We ran r2SCAN+rVV10 on C4H8N2OS (P2_1/c) and found that its elastic stiffness C11 is 13.4 GPa, its elastic stiffness C12 is 13.9 GPa, its elastic stiffness C13 is 11.1 GPa, its elastic stiffness C22 is 19.3 GPa, its elastic stiffness C23 is 7.6 GPa and its elastic stiffness C33 is 29.6 GPa.